First-principles data

1. (101) surface of α-cristobalite SiO2 with a single-silanol density of 4.9 nm⁻², etch step (*NH)SiF3 + HF(g) → *NH2 + SiF4(g) (HF breaking the last Si-N back bond), 1.63 nm² surface cell: r²SCAN+rVV10 (remark: the reference surface relaxed to a lower form) ZPE correction to the reactant adsorption energy 0.09 eV, ZPE correction to the reaction energy (separated reactants → separated products) 0.08 eV
2. clean GaAs(111)B-2×2, reaction CBr4(g) → CBr3* + Br* (dissociative adsorption) at two atoms of one trimer (bare As and bare As), 1.66 nm² cell: r²SCAN+rVV10 zero-point energy correction to the adsorption energy before reaction 0.00 eV, ZPE correction to the reaction energy, separated reactants → product 0.01 eV
3. otherwise H-covered InN(0001), reaction H2O(g) + Cl* → OH* + HCl(g) (exchange with a surface group; the molecule's H atom bonds to the surface group's Cl atom, and the rest of the molecule stays on the surface) at a surface In atom, H on three top atoms in four, a neighbouring In bears H, 1.30 nm² cell: r²SCAN+rVV10 zero-point energy correction to the adsorption energy before reaction 0.10 eV, ZPE correction to the reaction energy, separated reactants → separated products -0.06 eV
4. β-Si3N4(0001) with 6.0 NH2 and 6.0 NH per nm², etch step (*N)2(*NH)Si(CH3) + H2O(g) → (*N)2(*NH)Si(OH) + CH4(g) (H2O replacing CH3), 1.50 nm² cell: r²SCAN+rVV10 ZPE correction to the reactant adsorption energy 0.1 eV, ZPE correction to the reaction energy (separated reactants → separated products) 0.04 eV
5. GaP(110), otherwise clean, reaction PH3(g) + Cl* → PH2* + HCl(g) (exchange with a surface group; the molecule's H atom bonds to the surface group's Cl atom, and the rest of the molecule stays on the surface) at a surface Ga atom, with H bonded to a neighboring P, cell area 1.25 nm²: r²SCAN+rVV10 zero-point energy correction to the adsorption energy before reaction 0.09 eV, ZPE correction to the reaction energy from separated reactants to separated products -0.03 eV
6. dimer-reconstructed diamond(100)-(2×1) capped with one H per dimer atom, etch step (*C)2(*CH)CH + HCl(g) → (*C)2CHCl + *CH2 (HCl breaking the C-C dimer bond), 1.01 nm² surface cell: r²SCAN+rVV10 ZPE correction to the reactant adsorption energy 0.01 eV, zero-point energy correction to the reaction energy relative to the separated reactants 0.22 eV
7. bare monoclinic HfO2(-111), ligand transfer O* + COCl2 → O-COCl* + Cl*, which hands Cl to a top Hf atom (originally bonded to 6 O), 1.31 nm² cell: r²SCAN+rVV10 zero-point correction to the adsorption energy before reaction 0.03 eV, ZPE correction to the reaction energy (separated reactants → product) 0.08 eV
8. fluorinated monoclinic ZrO2(-111) surface at a F coverage of 18.0 nm⁻², ligand transfer F* + SiBr4 → Br* + SiFBr3, which hands Br to a top Zr atom (originally bonded to 5 F and 3 O), 1.33 nm² surface cell: r²SCAN+rVV10 (remark: the starting site has a lower form; the surface is metastable, as it has a lower form) zero-point correction to the adsorption energy before reaction 0.01 eV